Simulation summary

rhombohedral AlIn$_{6}$Sb$_{7}$ (space group R3m), uniaxial [1$\bar{1}$00] strain of +1.5% by PBEsol+D3(BJ) => calculated VBM–CBM gap 0.00 eV
tetragonal Cu$_{4}$Ni$_{3}$Ru (space group P$\bar{4}$m2) by DFT-HSE06 => calculated VBM–CBM gap 0.00 eV
orthorhombic GaBAs$_{2}$ (space group Pmc2$_{1}$) by evGW0@r2SCAN => calculated VBM–CBM gap 0.80 eV
monoclinic TaHf$_{3}$S$_{2}$Te$_{5}$Se (space group Pm), +1.5% (010) biaxial strain by HSE06+D3(BJ) => calculated VBM–CBM gap 0.00 eV
Pb4ZnS2Se3 (space group R-3m) by DFT-HSE06 => calculated VBM–CBM gap 0.64 eV
tetragonal Ga$_{2}$ScAg$_{3}$Se$_{6}$ (space group I$\bar{4}$) by DFT-HSE06 => calculated VBM–CBM gap 2.02 eV
orthorhombic Zn$_{4}$Au$_{5}$Pd (space group Cmmm) by HSEsol => calculated VBM–CBM gap 0.00 eV
trigonal Ba$_{3}$NiNb$_{2}$O$_{9}$ (barium nickel niobate) (space group P$\bar{3}$m1), uniaxial [11$\bar{2}$0] strain of -2.25% by DFT-HSE06 => calculated VBM–CBM gap 4.19 eV
triclinic C$_{22}$H$_{4}$F$_{8}$O$_{2}$ (space group P$\bar{1}$), at 4 GPa by HSE06+D3(BJ) => calculated VBM–CBM gap 2.23 eV
crystalline borazine (BNH$_{2}$), at 2 GPa by HISS => calculated VBM–CBM gap 6.61 eV
rhombohedral Cd$_{6}$S$_{5}$Te (space group R3) by MGGAC => calculated VBM–CBM gap 1.97 eV
KS (space group Fm-3m) by optB88-vdW => calculated VBM–CBM gap 0.00 eV
tetragonal Ru$_{2}$TiTa (space group P4/mmm) by DFT-HSE06 => calculated VBM–CBM gap 0.00 eV
HfSnS4 (space group C2/m), +3% biaxial strain in the (100) plane, other dimensions held by HSE06+D3 => calculated VBM–CBM gap 0.99 eV
hexagonal Ag$_{2}$Ni$_{7}$ (space group P$\bar{6}$2m) by DFT-PBEsol => calculated VBM–CBM gap 0.00 eV
monoclinic Mo$_{4}$Ta$_{2}$C$_{3}$ (space group Cm) by N12 => calculated VBM–CBM gap 0.00 eV
Ti2TaCu (space group I4/mmm) by DFT-r2SCAN => calculated VBM–CBM gap 0.00 eV
tetragonal Co$_{2}$WNb$_{2}$Ti (space group I4mm), -1.5% (001) biaxial strain by DFT-HSE06 => calculated VBM–CBM gap 0.00 eV
orthorhombic Zn$_{2}$CuBa (space group Cmcm), uniaxial [100] strain of -0.75% by DFT-PBEsol => calculated VBM–CBM gap 0.00 eV
tetragonal TaScSr$_{2}$O$_{6}$ (space group P4/mmm), uniaxial [001] strain of +1.5% by PBE0 => calculated VBM–CBM gap 3.38 eV
InSbSeTe2 (space group R3m) by rev-vdW-DF2 (remark: doubtful: the gap is so narrow that the bands may be crossed or inverted) => calculated VBM–CBM gap 0.04 eV
orthorhombic Pb$_{3}$CdSSe$_{3}$ (space group Imm2), Imm2 atomic arrangement with 50% mixed pairs by DFT-PBEsol (remark: doubtful: the gap is so narrow that the bands may be crossed or inverted) => calculated VBM–CBM gap 0.10 eV
Mn2TiS4 (space group Cm), -0.8% biaxial strain in the (001) plane by DFT-PBEsol => calculated VBM–CBM gap 0.00 eV
monoclinic C$_{4}$H$_{3}$BrN$_{2}$ (space group P2$_{1}$/c) by DD-r2SCANH => calculated VBM–CBM gap 6.10 eV